Calculated properties

CHGNet 0.3.0 (machine-learned potential) run on Ba2Fe2OSe2Cl2 (I4/mmm) finished: lowest optical-branch frequency at the BZ center (negative for an imaginary mode) = 50.83 cm⁻¹
PET-OMat-S+D3(BJ) (machine-learned potential) run on C7H6N4S (P-1), at 1 GPa finished: lowest optical-branch frequency at the BZ center (negative for an imaginary mode) = 52.63 cm⁻¹
MACE-MPA-0 (machine-learned potential) run on SnAu2InBi (P3m1) finished: lowest optical-branch frequency at the BZ center (negative for an imaginary mode) = 10.19 cm⁻¹
MACE-MPA-0 (machine-learned potential) run on Mg6SnO8 (Fm-3m) finished: lowest optical-branch frequency at the BZ center (negative for an imaginary mode) = 149.7 cm⁻¹
PET-OMat-S+D3(BJ) (machine-learned potential) run on KTlCdZrS4 (I222) finished: lowest optical-branch frequency at the BZ center (negative for an imaginary mode) = 30.33 cm⁻¹
PET-OMat-S (machine-learned potential) run on Al4SiGeS10 (P1) finished: lowest optical-branch frequency at the BZ center (negative for an imaginary mode) = 49.69 cm⁻¹
MACE-MPA-0 (machine-learned potential) run on InCuSe (R-3m) finished: lowest optical-branch frequency at the BZ center (negative for an imaginary mode) = -70.89 cm⁻¹
LDA run on LiAu2 (Fd-3m) finished: lowest optical-branch frequency at the BZ center (negative for an imaginary mode) = 33.24 cm⁻¹
MACE-MPA-0 (machine-learned potential) run on MgTiN2 (I-42d) finished: lowest optical-branch frequency at the BZ center (negative for an imaginary mode) = 251.8 cm⁻¹
PET-OMat-S (machine-learned potential) run on Ti2MnAu9 (P4/mmm) finished: lowest optical-branch frequency at the BZ center (negative for an imaginary mode) = 18.80 cm⁻¹
PET-MAD-S 1.6 (machine-learned potential) run on Cs2TiF2I4 (C2/m) finished: lowest optical-branch frequency at the BZ center (negative for an imaginary mode) = 10.01 cm⁻¹
LDA run on PdNiCuSn (Pmmm), shear strain of +1.2% between the [001] and [010] directions finished: lowest optical-branch frequency at the BZ center (negative for an imaginary mode) = 115.9 cm⁻¹
r²SCAN run on Cd3Zn3S2Se4 (P3m1) finished: lowest optical-branch frequency at the BZ center (negative for an imaginary mode) = 23.81 cm⁻¹
PET-OMat-S (machine-learned potential) run on Zr4ZnSnC2 (P-6m2) finished: lowest optical-branch frequency at the BZ center (negative for an imaginary mode) = 54.69 cm⁻¹
SevenNet-0 (machine-learned potential) run on MnWC2 (P63/mmc) finished: lowest optical-branch frequency at the BZ center (negative for an imaginary mode) = 68.95 cm⁻¹
PET-OMat-S (machine-learned potential) run on Mn2Fe3Al (P4/mmm) finished: lowest optical-branch frequency at the BZ center (negative for an imaginary mode) = 150.0 cm⁻¹
r²SCAN run on TiNi2Ga (P4/mmm) finished: lowest optical-branch frequency at the BZ center (negative for an imaginary mode) = 144.3 cm⁻¹
SevenNet-0 (machine-learned potential) run on FeIr3Ga2 (P4/mmm) finished: lowest optical-branch frequency at the BZ center (negative for an imaginary mode) = 59.02 cm⁻¹
r²SCAN run on YAgCuGa (F-43m) finished: lowest optical-branch frequency at the BZ center (negative for an imaginary mode) = 92.31 cm⁻¹
PBEsol run on Co5PbGe (P4/mmm) finished: lowest optical-branch frequency at the BZ center (negative for an imaginary mode) = 60.71 cm⁻¹
MACE-MPA-0 (machine-learned potential) run on LaFeIrSi2 (I-4m2) finished: lowest optical-branch frequency at the BZ center (negative for an imaginary mode) = 109.4 cm⁻¹
PBEsol run on SiP2O7 (P63/m), (0001) biaxial strain, ε = +2% finished: lowest optical-branch frequency at the BZ center (negative for an imaginary mode) = 83.68 cm⁻¹, mean electronic dielectric constant ε_∞ = 2.592, static refractive index n(0) averaged over directions = 1.610, extraordinary minus ordinary refractive index = -0.006
vdW-DF2 run on Al4N3P (Amm2) finished: lowest optical-branch frequency at the BZ center (negative for an imaginary mode) = 166.2 cm⁻¹
PBEsol run on CdSeO4 (Pmn21) finished: lowest optical-branch frequency at the BZ center (negative for an imaginary mode) = 64.68 cm⁻¹, mean electronic dielectric constant ε_∞ = 3.673, static refractive index n(0) averaged over directions = 1.917